Simulation summary

Task: estimate the r²SCAN result for Al5As2Sb3 (space group R3m).
Answer: me* 0.19 m0

Task: estimate the N12 result for Ba3Sr2Nb4O15 (space group P3m1).
Answer: me* 0.92 m0